First-principles data

rev-vdW-DF2 gives the band of the O-H stretch of weakly hydrogen-bonded OH bonded to B (one mode per cell) at the reacting site before the step B-O-H* + Hf(NMe2)4 → B-O-Hf(NMe2)3* + HNMe2 (earlier: BCl3 binds at O-H and loses Cl as HCl, then H2O replaces the grafted group's Cl with OH, releasing HCl (twice)) on OH-terminated α-cristobalite SiO2(101) with 4.9 single Si-OH groups per nm² (in-plane cell area of 1.6 nm²) (remark: not checked against measurements) an integrated IR absorption intensity per cell, polarised along the surface normal of 31 km/mol. PBEsol predicts that the band of the C-H stretch of CH3 bonded to Mo and Si (the 2nd highest in wavenumber of 3 such; one mode per cell) at the reacting site before the step F* + SiMe3* → SiMe3F (earlier: SiMe3F dissociates at its bond to F) on Mo(110) (clean) (in-plane cell area of 1.1 nm²) (remark: not checked against measurements) has an integrated IR absorption intensity per cell, polarised along the surface normal of 0.0 km/mol. rev-vdW-DF2 gives the band of the Hf-N stretch of NH2 bonded to Hf (mixed with the motion of the slab's own bonds; one mode per cell) at the reacting site after the step N-H* + N-Hf(NH2)3* → (N)2Hf(NH2)2* + NH3 (earlier: HfCl4 binds at N-H and loses Cl as HCl, then NH3 replaces the grafted group's Cl with NH2, releasing HCl (three times)) on NH2/NH-terminated β-Si3N4(0001) (6.0 NH2 nm⁻², 6.0 NH nm⁻²) (in-plane cell area of 1.5 nm²) (remark: not checked against measurements; the product may have lower forms; less sure, as it couples to atoms that were held) an integrated IR absorption intensity per cell, polarised along the surface normal of 16 km/mol. PBEsol predicts that the band of the O-H stretch of hydrogen-bonded OH bonded to two Hf (one mode per cell) at the reacting site after the step O-H* + SiMe3(NMe2) → O-SiMe3* + HNMe2 on amorphous HfO2 with 6.7 OH per nm² (1.2 nm² cell) (remark: not checked against measurements; one small patch, and a learned potential made the glass; the product may have lower forms) has an integrated IR absorption intensity per cell, polarised along the surface normal of 9.8 km/mol. r2SCAN+rVV10 gives the band of the Al-O stretch of O bonded to Al and two Zn (mixed with the skeletal bend at Zn bonded to four O; one mode per cell) at the reacting site before the step O-H* + O-AlCl2* → (O)2AlCl* + HCl (earlier: AlCl3 monomer binds at O-H and loses Cl as HCl) on InGaZnO4 (amorphous, surface OH: 6.9 nm⁻²) (in-plane cell area of 1.2 nm²) (remark: not checked against measurements; one small patch, and a learned potential made the glass; other bonds also changed, which the equation doesn't show) an integrated IR absorption intensity per cell, polarised along the surface normal of 27 km/mol. r2SCAN+rVV10 predicts that the band of the symmetric Si-C stretch of CH3 bonded to Si (one mode per cell) at the reacting site after the step O-H* + SiMe3Cl → O-SiMe3* + HCl on (0001)-oriented α-Al2O3 with a hydroxylated surface (15.3 bridging OH sites/nm²) (in-plane cell area of 1.4 nm²) (remark: not checked against measurements; the product may have lower forms; less sure, as it couples to atoms that were held) has an integrated IR absorption intensity per cell, polarised along the surface normal of 28 km/mol. PBEsol predicts that the band of the symmetric Ru-F stretch of F bonded to three Ru (3 modes per cell) at the reacting site after the step WF4* → WF3* + F* (earlier: WF6 dissociates at its bond to F, then the fragment gives F to the face) on Ru(0001) (clean) (in-plane cell area of 1.0 nm²) (remark: not checked against measurements; the product may have lower forms) has an integrated IR absorption intensity per cell, polarised along the surface normal of 13 km/mol. PBEsol gives the band of the O-H stretch of OH bonded to three La (one mode per cell) at the reacting site after the step O-H* + O-HfCl3* → (O)2HfCl2* + HCl (earlier: HfCl4 binds at O-H and loses Cl as HCl) on La2O3(0001) (hexagonal, hydroxylated, 10.0 OH/nm²) (in-plane cell area of 1.2 nm²) (remark: not checked against measurements; one of several forms of this termination; the product may have lower forms; rough, from few k-points) an in-plane IR intensity per cell (x + y) of 0.5 km/mol. PBEsol predicts that the band of the symmetric C-H stretch of CH3 bonded to N (3 modes per cell) at the reacting site after the step N-H* + Hf(NEtMe)4 → N-Hf(NEtMe)3* + HNEtMe on (2×1)-reconstructed Si(100) surface with each dimer capped by one NH2 and one H and all NH2 on the same side of the row (in-plane cell area of 1.2 nm²) (remark: not checked against measurements; the product may have lower forms; rough, from few k-points) has an in-plane IR intensity per cell (x + y) of 310 km/mol. rev-vdW-DF2 gives the band of the skeletal bend at CH bonded to two C and Ir (the 3rd highest in wavenumber of 4 such; one mode per cell) at the reacting site after the step RuCp2 → Ru(C5H5)* + C5H5* on Ir(111) + 1/4 ML O (fcc hollows, 2×2) (in-plane cell area of 1.0 nm²) (remark: not checked against measurements; the product may have lower forms) an integrated IR absorption intensity per cell, polarised along the surface normal of 0.0 km/mol. rev-vdW-DF2 gives the band of the antisymmetric deformation of CH3 bonded to N (mixed with the umbrella of CH3 bonded to N; 16 modes per cell) at the reacting site after the step Hf(NMe2)4 → Hf(NMe2)3* + NMe2* on p(2×2) asymmetric-dimer phase of bare Ge(100) (in-plane cell area of 1.3 nm²) (remark: not checked against measurements; the product may have lower forms) an integrated IR absorption intensity per cell, polarised along the surface normal of 20 km/mol. PBEsol gives the band of the C-H stretch of CH3 bonded to C (the lower in wavenumber of 2 such; one mode per cell) at the reacting site before the step Et* + H* → C2H6 (earlier: C2H6 dissociates at a bond to H) on Rh(111) (clean) (in-plane cell area of 1.0 nm²) (remark: not checked against measurements) an integrated IR absorption intensity per cell, polarised along the surface normal of 16 km/mol.